Simulation summary

reconstructed bare monoclinic HfO$_2$(001) with 11.4 nm⁻² of O sites then each taken by 2 F, recoil ejection of HfF4 from the surface, kick along the outward normal to the group HfF4 as a whole with ligands that it shared with its neighbours, which has 2 Hf-O, 1 Hf-F and 4 F-Hf bonds to the surface and whose Hf lies 1.22 Å below the highest atom, 1.06 nm² cell at 0 K, one trajectory after a recoil of 19.1 eV
functional: r2SCAN molecular dynamics
remark: may be off, as the trajectory didn't conserve energy well
attractive force drawing HfF$_4$ back to the surface after 363.11 fs: 0.25 eV/Å
attractive force drawing HfF$_4$ back to the surface after 410.8 fs: -0.26 eV/Å
attractive force drawing HfF$_4$ back to the surface after 456.25 fs: -0.06 eV/Å

antipolar orthorhombic (Pbca) HfO2 with Ba on 3.12% of the cation sites and Ta on 6.25% of the cation sites, stress-free, one quasi-random Hf29Ta2BaO64 cell
functional: r2SCAN
remark: not checked against measurements
energy relative to the polar o-phase (Pca2_1): -16.0 meV per formula unit

ordered Ga$_{0.25}$Al$_{0.75}$P in P$\bar{4}$3m, no. 215, Ta dopant on an Al site, an ordered alloy
functional: DD-RSH-CAM
0–0 transition energy for hole capture starting from charge state 0: 1.30 eV
E$_{rel}$ (h⁺ capture at q = 0): 0.14 eV
average phonon energy for hole capture in charge state 0: 44 meV
lower-bound Huang-Rhys factor for capture of a hole by the defect with charge 0: 3.3
classical nonradiative hole-trapping barrier (defect charge 0 before capture): 2.32 eV
photoluminescence peak energy for radiative recombination of a valence-band hole with the defect in charge state 0: 1.16 eV

amorphous oxide of In and Ga in the atomic ratio 1:5, O atom (of a hydroxyl; neighbours Ga at 1.98 Å (which has 5 O), In at 2.11 Å (4 O); H at 0.984 Å; 0.98 Å from the defect) at interstitial H (charge -1; as a hydroxyl; nearest metals Ga at 2.4 Å, In at 2.6 Å, Ga at 2.6 Å, Ga at 2.9 Å and In at 3.2 Å)
functional: LAK on r2SCAN geometries
remark: such values missed their lab check; a learned potential made the glass; metals trap two of the electrons, and in HSE06 such forms are almost never as stable as charge +1; includes a lasting rearrangement of the glass; the sign means little, as η is near 1
NQCC C_Q for ¹⁷O: -5.51 MHz
quadrupole asymmetry parameter η: 0.86

SiO$_2$(101) (α-cristobalite, 4.9 single silanols/nm²), band of the O-H stretch of OH bonded to Si (one mode per cell) at the reacting site before the step O-SiMe3* + HfCl4 → O-HfCl3* + SiMe3Cl (earlier: SiMe3(NMe2) binds at O-H and loses NMe2 as HNMe2), 1.6 nm² cell
functional: rev-vdW-DF2
avg. bond length (stretching bonds): 0.974 Å

OsSi in Pm$\bar{3}$m, no. 221, free-standing wire, 1.18 nm across and running along [110],, 36 atoms per repeat, as Os18Si18
functional: PBEsol on rescaled r2SCAN geometries
remark: not checked against measurements
per-atom excess energy E$_{exc}$ vs. bulk (0 K): 0.737 eV/atom
surface excess energy based on nominal area at 0 K: 2.75 J m-2

gaseous GeOBr, name: bromooxogermanium
functional: binary-encounter-Bethe (BEB) theory on G0W0 levels//ωB97X-D3(BJ)
remark: this method missed its lab check
peak electron-impact total ionization cross section (TICS): 8.96 Å²

beta-Ga2O3 in C2/m, Fe on Ga's site next to interstitial H, charge 0, spin 2, on the Ga site with 6 O at a mean 2.00 Å, about C1 symmetry
functional: r2SCAN on HSE06 geometries
sum of Fe atomic spin populations: 3.66 electrons
sum of Ga atomic spin populations: 0.02 electrons
sum of H atomic spin populations: 0.00 electrons
sum of O atomic spin populations: 0.32 electrons

rutile SnO$_2$ in P4$_2$/mnm, no. 136, Zn dopant on a Sn site next to a N dopant on an O site, charge -2, spin 1/2, about C2v symmetry, nucleus: O with 2 Sn at 1.98 to 2.00 Å and 1 Zn at 2.14 Å, 2.95 Å from the atom with the most spin, mean of 4 alike
functional: HSE06
remark: the sign means little, as η is near 1
e²qQ/h for ¹⁷O: 5.85 MHz
η: 0.96

BAs (F-43m) with 3.12% of the As atoms replaced by Si (1.1×10²¹ cm⁻³), periodic array of neutral dopants, at the undoped r2SCAN lattice, no spin-orbit coupling
functional: HSE06 on r2SCAN geometries
remark: this method missed its lab check
theoretical hole-induced band gap change in the pristine host (jellium model, equal carrier density): -0.014 eV
Drude effective mass of the pure host with as many valence-band holes on a homogeneous negative background: 0.350 mₑ
unscreened plasma frequency ħω_p (undoped host, same hole density, compensating jellium): 2.12 eV

quartz-type GeO$_2$, N dopant on an O site next to an Al dopant on a Ge site, charge +1, C1 symmetry, local vibrational mode: the 4th highest of 5 found about its light atoms, in a phonon gap
functional: r2SCAN
remark: its lab check passed, but had no case like this
change in harmonic vibrational frequency on ¹⁵N labelling of the ¹⁴N atom of the defect: -3.3 cm-1
¹⁶O → ¹⁸O isotope shift of the harmonic frequency for an O atom 1.34 Å from the defect N atom: -1.3 cm-1

adsorbate-free (111) surface of CoSi$_2$ with Si/Co/Si as its top three atomic layers, F atom (bonded to C; F-C 1.37 Å; one of 4 alike) of intact adsorbed hexafluorobutadiene, coverage 0.91 per nm²
functional: r2SCAN ΔSCF on r2SCAN+rVV10 geometries
remark: not checked against measurements; at best metastable, as a reacted form is lower
ΔE$_B$(F 1s) + Φ(adsorbate-free surface), relative to gaseous C$_4$F$_6$ F bonded to C at 1.31 Å: -3.62 eV
initial-state part of the F 1s shift (relative to F bonded to C in gaseous C4F6, F-C 1.31 Å, after adding the adsorbate-free surface's work function): -1.24 eV
final-state (screening) part of the F 1s shift (relative to F bonded to C in gaseous C4F6, F-C 1.31 Å, after adding the adsorbate-free surface's work function): -2.38 eV

Y-doped antipolar orthorhombic Pbca ZrO$_2$ with 12.5% Y on the cation sites and 3.12% charge-compensating O vacancies on the O sites, clamped to the polar phase's (001) plane at +2% biaxial strain, in its own lowest orientation, one quasi-random Zr28Y4O62 cell
functional: PBEsol
remark: not checked against measurements
minimum pseudocubic lattice parameter: 4.999 Å
intermediate pseudocubic lattice constant: 5.191 Å
longest pseudocubic lattice constant: 5.374 Å

Al$_2$Sc in Fd$\bar{3}$m, no. 227, free-standing wire, 0.95 nm across and running along [110],, 21 atoms per repeat, as Al14Sc7, 300 K, current along the wire
functional: r2SCAN
remark: not checked against measurements; magnetic here, unlike the bulk, perhaps spuriously; another spin state competes
ballistic conductance: 2.69 G₀
ballistic Landauer conductance per cross-sectional area G/A: 0.295 ×10¹⁵ S/m²
bulk-normalized ballistic conductance per area: 0.542
bulk-normalized conductivity (CRTA, same τ as bulk): 0.273
ratio of majority-spin to total ballistic conductance: 56 %

monolayer puckered GeS (free-standing) containing F_S
functional: dielectric-dependent range-separated hybrid r2SCAN
favoured charge state q for E$_F$ in the middle of the gap: 0.00 e
stable charge state, max.: 1 e
most negative stable charge state: -1 e

the reaction CHCO* → CHC* + O* on Ir(100)
functional: r2SCAN+rVV10//rev-vdW-DF2
remark: not checked against measurements
energy of reaction with all species adsorbed separately: -0.12 eV

pristine Au(111), ordered monolayer of the alkyne C8H6 (R-C≡CH → RCC* + ½ H2, R = phenyl), 3.92 molecules per nm², 2 per cell
functional: rev-vdW-DF2
remark: without the herringbone reconstruction
average number of molecule–surface bonds: 3 per molecule
avg. bond length, adsorbate C to substrate Au: 2.24 Å

amorphous multicomponent oxide with In, Ga and Zn cations in a mole ratio of 2:1:3, Zn atom (bonded to 5 O; 3.70 Å from the defect) at interstitial H (charge +1; as a hydroxyl; nearest metals Ga at 2.4 Å, In at 2.5 Å, Zn at 2.6 Å, Zn at 2.7 Å and In at 3.2 Å)
functional: r2SCAN
remark: not checked against measurements; a learned potential made the glass; includes a lasting rearrangement of the glass; without the cell's charged background, about 0.2 eV higher per unit of positive charge; with the core hole its sign may differ
Zn 1s BE shift (initial state only) vs. mean Zn BE of the defect-free film: -0.07 eV
initial-state Zn 1s core-level binding energy shift relative to the same atom in the defect-free structure: 0.17 eV

initial complex of NiCl$_2$ with GeH$_4$ on the gas-phase ligand-exchange pathway to NiHCl + GeH$_3$Cl, triplet
functional: ωB97X-D3(BJ)
length of the Ni–Cl bond that is cleaved in the reaction: 2.11 Å
bond order (Mayer) of the Ni–Cl bond broken on going from reactants to products: 1.02
length of the Ge–H bond that is cleaved in the reaction: 1.59 Å
bond order (Mayer) of the Ge–H bond broken on going from reactants to products: 0.67
Ni–H distance (bond formed in the reaction): 1.78 Å
Mayer bond order (MBO) of the Ni–H bond created during the reaction: 0.30

S-decorated O vacancy near the interface of amorphous HfO$_2$ on amorphous SiO$_2$, 1.2 Å into the amorphous HfO2 from interface 1
functional: HSE06
remark: one site in one model; a metastable level; the passivant doesn't stay bonded at the defect; the defect moves or rebonds away from this site; includes a wider rearrangement of the stack; an unsure charge correction; this method missed its lab check
defect level (+6/+5) above E$_V$ of a-HfO$_2$: 2.53 eV

Nb(CH$_3$)$_3$Cl$_2$* → Nb(CH$_3$)$_3$Cl* + Cl* on NbSi$_2$(10$\bar{1}$2), Si-terminated, 6.5 CH$_3$ nm⁻² precoverage, 1.53 nm² cell
functional: r2SCAN+rVV10//rev-vdW-DF2
remark: the same calculation in rev-vdW-DF2 missed its lab check on clean surfaces' barriers; the surface itself rearranges; the barrier may be far too high, as the path may not begin at the reactant's lowest pose; the layer rearranges into a higher form than its reference, and a lower one may exist; may include a further rebuilding of the surface; no saddle was found on the path
forward barrier on the proposed reaction coordinate, measured from the adsorbed reactant: 1.92 eV

the gas-phase dissociation Sn(hmds)(OH) → Sn(hmds) + OH, hmds: bis(trimethylsilyl)amido
functional: r2SCAN-D4//ωB97X-D3(BJ)
remark: not checked against measurements
bond dissociation energy at 0 K: 3.95 eV

amorphous oxide of In and Ga in the atomic ratio 2:1, O atom (bonded to 3 In and 1 Ga; 3.65 Å from the defect) at an O vacancy (charge +2; the missing O was bonded to 4 In; nearest metals In at 2.3 Å, In at 2.4 Å, In at 2.5 Å, In at 2.8 Å and In at 3.0 Å)
functional: LAK on r2SCAN geometries
remark: such values missed their lab check; a learned potential made the glass
NQCC C_Q for ¹⁷O: -1.97 MHz

2H-AlN, C dopant on a N site next to a C dopant on a N site, charge +3, spin 1/2, about Cs symmetry, nucleus: Al with 3 N at 1.85 Å and 1 C at 2.24 Å, 3.15 Å from the atom with the most spin, mean of 2 alike
functional: r2SCAN on HSE06 geometries
remark: the isotropic part lacks core polarization
isotropic hyperfine parameter a for ²⁷Al: 8.22 MHz
²⁷Al anisotropic hyperfine constant b (A∥ = a + 2b): 2.69 MHz